r²SCAN+SOC predicts that Nb₃Y₂C₄ in C2/m, No. 12 (remark: doubtful: it includes the strain energy of another functional's geometry) has a ΔE_f of -0.68 eV atom⁻¹.

DFT-r2SCAN gives Ti4Rh5Al in P4/mmm a ΔE_f of -0.88 eV atom⁻¹.

DFT-HSE06 predicts that Hf2NiAg3 in P4mm (remark: doubtful: it includes the strain energy of another functional's geometry) has a ΔE_f of -0.09 eV atom⁻¹.

PET-MAD-S 1.6 (machine-learned potential) predicts that VW2GeSi5 in Fmm2 has a ΔE_f of -0.27 eV atom⁻¹.

MS1 gives Al₆Co₆Nb₂WTa in I4mm, No. 107 (remark: doubtful: it includes the strain energy of another functional's geometry) a ΔE_f of -0.19 eV atom⁻¹.

SevenNet-l3i5+D3(BJ) (machine-learned potential) gives Ta3O7F in Cmmm a ΔE_f of -2.90 eV atom⁻¹.

DFT-r2SCAN predicts that NbLaO₄ in Cmc2₁, No. 36 has a ΔE_f of -3.39 eV atom⁻¹.

DFT-PBEsol gives MoV₂Si in Ama2, No. 40 a ΔE_f of -0.54 eV atom⁻¹.

PET-OMat-S (machine-learned potential) gives PdCo₂Se₄ in C2/m, No. 12 a ΔE_f of -0.29 eV atom⁻¹.

DFT-PBEsol gives Cu₄Au in I4/mmm, No. 139 a ΔE_f of 0.00 eV atom⁻¹.

DFT-PBEsol predicts that WScO₄ in Cmmm, No. 65 has a ΔE_f of -2.69 eV atom⁻¹.

DFT-r2SCAN predicts that Zn₄Cd₆Se₂TeS₇ in Pm, No. 6 (remark: doubtful: it includes the strain energy of another functional's geometry) has a ΔE_f of -0.77 eV atom⁻¹.

AM05 predicts that Bi2Si3O9 in P63/m (remark: doubtful: it includes the strain energy of another functional's geometry) has a ΔE_f of -2.25 eV atom⁻¹.

DFT-r2SCAN gives PtBi2Se in R-3m a ΔE_f of -0.24 eV atom⁻¹.

DFT-r2SCAN predicts that Hf₂Se₃ in C2/c, No. 15 has a ΔE_f of -1.38 eV atom⁻¹.

vdW-DF2 gives RhIr₂Mg₆ in P3̄m1, No. 164 (remark: doubtful: it includes the strain energy of another functional's geometry) a ΔE_f of -0.49 eV atom⁻¹.

DFT-PBEsol predicts that Au₄Pd₃Y in Immm, No. 71 has a ΔE_f of -0.47 eV atom⁻¹.

vdW-DF3-opt1 predicts that Ag₅Au₂Pd in Pbam, No. 55 (remark: doubtful: it includes the strain energy of another functional's geometry) has a ΔE_f of -0.07 eV atom⁻¹.

SevenNet-0 (machine-learned potential) gives Rb2Na2Cd2TeSe3 in Pm a ΔE_f of -0.94 eV atom⁻¹.

revTPSS gives Pt₄La₂Mg₃Ca in C222, No. 21 (remark: doubtful: it includes the strain energy of another functional's geometry) a ΔE_f of -0.72 eV atom⁻¹.

r²SCAN+SOC predicts that SrScP in P4/nmm has a ΔE_f of -1.06 eV atom⁻¹.

DFT-PBEsol predicts that Pd₄Lu in I4/m, No. 87 has a ΔE_f of -0.65 eV atom⁻¹.

DFT-HSE06 gives AgGeSiP3 in Cm (remark: doubtful: it includes the strain energy of another functional's geometry) a ΔE_f of -0.08 eV atom⁻¹.

r²SCAN+SOC gives GaAu₂MgBa in I4̄m2, No. 119 (remark: doubtful: it includes the strain energy of another functional's geometry) a ΔE_f of -0.66 eV atom⁻¹.

GAM predicts that Ba4CuAgAu2O8 in I4/mmm has a ΔE_f of -1.24 eV atom⁻¹.

DFT-r2SCAN gives Ti5V3Cr16 in P-43m (remark: doubtful: the reference from which the result counts may be unsound) a ΔE_f of 0.12 eV atom⁻¹.

OFR2 predicts that Ba2YOsO6 in Fm-3m (remark: not the ground state; doubtful: it includes the strain energy of another functional's geometry) has a ΔE_f of -2.61 eV atom⁻¹.

PET-OMat-S (machine-learned potential) predicts that V5Si in Cmmm has a ΔE_f of -0.26 eV atom⁻¹.

r²SCAN+D3(BJ)-ATM gives RhTa₅ in P4/mmm, No. 123 a ΔE_f of -0.20 eV atom⁻¹.

mBEEF predicts that InMg₂NaSe₄ in Ama2, No. 40 has a ΔE_f of -1.15 eV atom⁻¹.

DFT-r2SCAN predicts that SnS₂ in Fd3̄m, No. 227 has a ΔE_f of -0.50 eV atom⁻¹. When SnS2 (P-3m1) is measured, the formation enthalpy is -167 kJ/mol (298 K).

DFT-PBEsol predicts that Fe₄Mo in I4/m, No. 87 has a ΔE_f of 0.03 eV atom⁻¹.